Computed values

baddeleyite-type TaNO was studied in DFT-LDA, where its heat of formation equals -2.34 eV per atom.
monoclinic TiHfMoSi6 in #3 was studied in GGA-PBEsol, where its heat of formation equals -0.61 eV per atom.
tetragonal WMoCuAl5 in #123 was studied in GGA-PBE, where its heat of formation equals -0.21 eV per atom.
orthorhombic Ba3HfTi2O9 in #65 was studied in GGA-PBE, where its heat of formation equals -3.18 eV per atom.
Within GGA-PBEsol, orthorhombic InNbTe4 in #74 is found to have a heat of formation of -0.23 eV per atom.
trigonal AlTa3Co8 in #156 was studied in DFT-LDA, where its heat of formation equals -0.34 eV per atom.
Within vdW-DF-cx, tetragonal Zn2PbP2 in #115 is found to have a heat of formation of 0.09 eV per atom.
Within WC, rhombohedral Sc3YGaN5 in #160 (remark: doubtful: it includes the strain energy of another functional's geometry) is found to have a heat of formation of -1.83 eV per atom.
orthorhombic TlGaAlSb3 in #44 was studied in PW91, where its heat of formation equals -0.07 eV per atom.
Within GGA-PBE, tetragonal BeZnSe2 in #122 is found to have a heat of formation of -0.74 eV per atom.
Within RPBE, cubic Ni2InGe in #225 is found to have a heat of formation of -0.01 eV per atom.
A15 Nb3Si was studied in SCAN (remark: doubtful: it includes the strain energy of another functional's geometry), where its heat of formation equals -0.38 eV per atom.
tetragonal PbZnO2 in #129 was studied in rev-vdW-DF2, where its heat of formation equals -1.21 eV per atom.
Li5TiP3 in C2/c was studied in GGA-PBE, where its heat of formation equals -0.78 eV per atom.
BaCd4La in F-43m was studied in r²SCAN (remark: doubtful: it includes the strain energy of another functional's geometry), where its heat of formation equals -0.31 eV per atom.
Within PET-OMat-S (machine-learned potential), Cd2Sn2S3Te in Pmmm is found to have a heat of formation of -0.37 eV per atom.